| formula | system | functional | remark | average initial-state O 1s BE shift vs. the same atoms in the defect-free cell [eV] |
|---|---|---|---|---|
| amorphous Ga-Zn-O with Ga:Zn = 1:1 | 10 O atoms (those within 4 Å of the defect) at an O vacancy (charge 0; the missing O was bonded to 1 Ga and 2 Zn; nearest metals Ga at 1.5 Å, Zn at 1.6 Å, Zn at 1.8 Å, Zn at 2.9 Å and Zn at 3.8 Å) | r²SCAN | not checked against measurements; a learned potential made the glass | 0.03 |